* Ti(NMe2)4 adsorbed on β-Si3N4(0001) with 6.0 F and 6.0 NH per nm², non-dissociative adsorption, θ = 0.67 nm⁻²: r2SCAN+rVV10 (remark: not checked against measurements) E_slab+ads − E_slab − E_ads,free -0.70 eV